Formula	Case	Functional	Remark	Segregation energy from the film's middle (negative if favorable) [eV per Nb]
a free-standing (001) film of 6 cation layers cut from polar orthorhombic (Pca21) HfO2	polar axis c, 1×2 cell, with 2 × (OH⁻ added on the positive face and H⁺ added on the negative face), doped with 1 Nb for Hf and 1 N for O per 52 Å² cell, dopants in the outermost cation layer at the polarization's negative face	LDA on r2SCAN+rVV10 geometries	the same calculation in r2SCAN+rVV10 missed its lab check	-1.006